With r2SCAN+rVV10, we obtain for La₂AgGaTe₅ in Cmc2₁ a mean Bader basin volume (Ag) of 21.1 Å³, a mean Bader basin volume (La) of 23.4 Å³, a mean Bader basin volume (Ga) of 17.0 Å³ and a mean Bader basin volume (Te) of 37.6 Å³.

With r2SCAN meta-GGA, we obtain for LuRe2 in P63/mmc an absorption of a small sphere in water (400 to 700 nm) of 13 μm²/μm³ and an absorption of a small sphere in water (700 to 1350 nm) of 3.4 μm²/μm³.

Calculations on CePa9O20 in P-1 with r2SCAN meta-GGA yield a magnetisation of 0.20 T and a spin polarisation at Fermi level of 88 %.

With r2SCAN meta-GGA, we obtain for LaY₃Ni₈ in R3m a plasma frequency of 2.48 eV, a rms Fermi velocity of 3.19 ×10⁵ m/s, a resistivity times mean free path of 27.3 ×10⁻¹⁶ Ω m², a lowest plasma frequency of 2.43 eV, a highest plasma frequency of 2.51 eV and a resistivity times mean free path along best axis of 26.6 ×10⁻¹⁶ Ω m².